DFT results

| formula | symmetry | case | theory | remark | result | experiment |
|---|---|---|---|---|---|---|
| CoNiCu | Imm2 | +3% biaxial strain in the (100) plane, other dimensions held | SevenNet-l3i5 (machine-learned potential) | - | energy relative to the unstrained cell 29.52 meV/atom; mean in-plane stress, positive in tension 13.15 GPa | - |
| trigonal SrCd2As2 | P-3m1 | lattice parameters set to SrCd2P2 values | DFT (PBEsol) | without LO-TO splitting | top optical phonon 194 cm-1 | - |
| Sb2Se2Te | - | ultrathin sheet | r2SCAN meta-GGA | doubtful | electron affinity 4.63 eV | - |
| tetragonal PbZrO2Se | P4mm | biaxial ε_∥ = +1%, (100) plane | DFT-LDA | - | hole mass (harmonic mean over directions) 0.529 m_e; energy relative to the unstrained cell 1.686 meV/atom; mean in-plane stress, positive in tension 1.541 GPa | - |
| monoclinic Sn8SSe7 | Pm | - | rev-vdW-DF2 | - | density 5.921 g/cm³; mean distance to the nearest neighbour 2.758 Å; lattice constant a 8.847 Å; lattice constant b 4.183 Å; lattice constant c 11.63 Å; β of the conventional cell 90.01 ° | - |
| orthorhombic NbVSi2 | Cmmm | - | PET-OMat-S (machine-learned potential) | without LO-TO splitting | top optical phonon 399 cm-1 | - |
| cubic Mo6Co6B | Fd-3m | - | DFT (PBE) | - | net moment 0.10 μB/atom | - |
| Ta3CP2 | R32 | - | PET-OMat-S (machine-learned potential) | - | elastic constant C44 127.2 GPa | - |
| monoclinic WMo3 | P2/m | +1.5% [100] uniaxial strain | DFT (PBEsol) | - | longest distance from Mo to its first shell of neighbours 2.753 Å; mean transverse strain -0.471 % | - |
| NaMgF3 | Pnma | - | PET-MAD-S 1.6 (machine-learned potential) | - | bulk modulus 79 GPa | bulk modulus 75.7 GPa (orthorhombic perovskite, single crystal, 298 K, adiabatic) |
| rhombohedral Hf2NP | R-3m | - | PET-OMat-S (machine-learned potential) | - | volume 14.7 Å³/atom | - |
| tetragonal Sr2BiTaO6 | I4/m | - | HSE06@PBE | - | calculated smallest direct gap 3.779 eV | - |
| tetragonal Pt2CuIn | P4/mmm | +2% [100] uniaxial strain | DFT (PBE) | - | volume 16.0 Å³/atom | - |
| rock-salt tin carbide | - | - | DFT (PBEsol) | - | density of states within about 0.2 eV of the Fermi level 0.422 states/eV per atom; mean Fermi velocity 6.656 10⁵ m/s | - |
| cubic BaTiO3 | Pm-3m | - | r²SCAN0 | - | calculated band gap 4.14 eV | band gap 3.41 eV (thermal gap from high-temperature equilibrium conductivity (above 600 C), conductivity minimum vs PO2) |
| trigonal Ta2V2CN3 | P3m1 | - | DFT (PBE) | - | calculated band gap 0.00 eV | - |